formula; theory; remark; result
Zn–Ge–W–O glass (21.7 at.% Zn, 11.6 at.% Ge, 5.4 at.% W and 61.2 at.% O); r2SCAN+rVV10; a learned potential made the glass; "gravimetric density 5.463 g/cm^3; E 72.1 GPa; mean cation coordination number 4.46; mean bond length 1.901 Å; E_form -1.79 eV atom⁻¹"
GeSbS glass (atomic ratio Ge:Sb:S = 19:8:73); HSE06; a learned potential made the glass; computed bandgap energy with band tails omitted 3.06 eV
SiTeS glass (atomic ratio Si:Te:S = 11:39:50); r2SCAN+rVV10; a learned potential made the glass; "gravimetric density 3.726 g/cm^3; E 14.5 GPa; average coordination number 2.33; mean bond length 2.387 Å; E_form -0.121 eV atom⁻¹"
amorphous Fe42Ni32B17C9; r2SCAN; a learned potential made the glass; "gravimetric density 7.625 g/cm^3; average coordination number 11.6; mean bond length 2.398 Å; E_form 0.0567 eV atom⁻¹"